| formula | space group | theory | result |
|---|---|---|---|
| SnRb3Br6 | R-3 | r2SCAN+rVV10 | mean Bader charge on rubidium atoms 0.85 e; mean Bader charge on tin atoms 1.48 e; mean Bader charge on bromine atoms -0.67 e |
| Ca3GaP3 | Pnma | DFT-r2SCAN | mean Bader charge on calcium atoms 1.43 e; mean Bader charge on gallium atoms 0.70 e; mean Bader charge on phosphorus atoms -1.67 e |
| Mn2Er | Cmcm | DFT-r2SCAN | mean Bader charge on erbium atoms 1.29 e; mean Bader charge on manganese atoms -0.64 e |
| W2Sc2Si2C | C2/m | DFT-r2SCAN | mean Bader charge on scandium atoms 1.63 e; mean Bader charge on tungsten atoms 0.24 e; mean Bader charge on silicon atoms -0.95 e; mean Bader charge on carbon atoms -1.85 e |
| LaBa3Sb2O9 | P-3m1 | DFT-r2SCAN | mean Bader charge on barium atoms 1.60 e; mean Bader charge on lanthanum atoms 2.10 e; mean Bader charge on antimony atoms 2.70 e; mean Bader charge on oxygen atoms -1.37 e |
| In3Cu2Y2 | C2/m | DFT-r2SCAN | mean Bader charge on yttrium atoms 1.58 e; mean Bader charge on copper atoms -0.90 e; mean Bader charge on indium atoms -0.46 e |
| AcPb2TlBr8 | P2/m | r2SCAN+rVV10 | mean Bader charge on thallium atoms 0.69 e; mean Bader charge on lead atoms 1.23 e; mean Bader charge on actinium atoms 2.18 e; mean Bader charge on bromine atoms -0.67 e |
| Ru3TaSc2 | Cmmm | DFT-r2SCAN | mean Bader charge on scandium atoms 1.52 e; mean Bader charge on tantalum atoms 1.24 e; mean Bader charge on ruthenium atoms -1.42 e |
| La2Ni3IrP4 | P-4m2 | DFT-r2SCAN | mean Bader charge on lanthanum atoms 1.57 e; mean Bader charge on nickel atoms 0.01 e; mean Bader charge on iridium atoms -0.64 e; mean Bader charge on phosphorus atoms -0.63 e |
| AcPtH2 | R-3m | DFT-r2SCAN | mean Bader charge on actinium atoms 1.89 e; mean Bader charge on platinum atoms -1.12 e; mean Bader charge on hydrogen atoms -0.39 e |
| MoFeLiO4Cl | P21/m | r2SCAN+U | mean Bader charge on lithium atoms 0.91 e; mean Bader charge on iron atoms 1.51 e; mean Bader charge on molybdenum atoms 2.79 e; mean Bader charge on oxygen atoms -1.11 e; mean Bader charge on chlorine atoms -0.78 e |
| PtMg2Sc | F-43m | DFT-r2SCAN | mean Bader charge on scandium atoms 1.44 e; mean Bader charge on magnesium atoms 1.40 e; mean Bader charge on platinum atoms -4.25 e |
| Li2AgC2O6 | P-1 | DFT-r2SCAN | mean Bader charge on lithium atoms 0.90 e; mean Bader charge on silver atoms 1.10 e; mean Bader charge on carbon atoms 2.38 e; mean Bader charge on oxygen atoms -1.28 e |
| C12H20OS4 | P-1 | r2SCAN+rVV10 | mean Bader charge on carbon atoms -0.04 e; mean Bader charge on hydrogen atoms 0.03 e; mean Bader charge on oxygen atoms -1.32 e; mean Bader charge on sulfur atoms 0.33 e |
| C3H7O8Yb | P-1 | r2SCAN+rVV10 | mean Bader charge on ytterbium atoms 2.27 e; mean Bader charge on hydrogen atoms 0.42 e; mean Bader charge on carbon atoms 1.69 e; mean Bader charge on oxygen atoms -1.28 e |
| YPSe2S2 | P-1 | r2SCAN+rVV10 | mean Bader charge on yttrium atoms 2.00 e; mean Bader charge on phosphorus atoms 0.98 e; mean Bader charge on selenium atoms -0.57 e; mean Bader charge on sulfur atoms -0.92 e |
| Mg4Pt4Si3 | C2/c | DFT-r2SCAN | mean Bader charge on magnesium atoms 1.64 e; mean Bader charge on platinum atoms -2.33 e; mean Bader charge on silicon atoms 0.92 e |
| CoTaTe2 | P3m1 | r2SCAN+rVV10 | mean Bader charge on cobalt atoms -0.51 e; mean Bader charge on tantalum atoms 1.38 e; mean Bader charge on tellurium atoms -0.44 e |
| PdRuTa2 | P4/mmm | DFT-r2SCAN | mean Bader charge on tantalum atoms 1.03 e; mean Bader charge on ruthenium atoms -1.12 e; mean Bader charge on palladium atoms -0.94 e |
| UScLiSe4 | Imma | r2SCAN+rVV10 | mean Bader charge on lithium atoms 0.89 e; mean Bader charge on scandium atoms 1.81 e; mean Bader charge on uranium atoms 2.00 e; mean Bader charge on selenium atoms -1.17 e |
| La4AsTe2Se | P2/m | r2SCAN+rVV10 | mean Bader charge on lanthanum atoms 1.54 e; mean Bader charge on arsenic atoms -1.87 e; mean Bader charge on tellurium atoms -1.38 e; mean Bader charge on selenium atoms -1.54 e |
| BiSb2Te3 | P-3m1 | r2SCAN+rVV10 | mean Bader charge on bismuth atoms 0.72 e; mean Bader charge on antimony atoms 0.32 e; mean Bader charge on tellurium atoms -0.46 e |
| Pu2BiRb3O9 | C2 | r2SCAN+U | mean Bader charge on rubidium atoms 0.86 e; mean Bader charge on bismuth atoms 1.95 e; mean Bader charge on plutonium atoms 2.67 e; mean Bader charge on oxygen atoms -1.10 e |
| CaSc3Rh4 | R-3m | DFT-r2SCAN | mean Bader charge on calcium atoms 1.24 e; mean Bader charge on scandium atoms 1.56 e; mean Bader charge on rhodium atoms -1.48 e |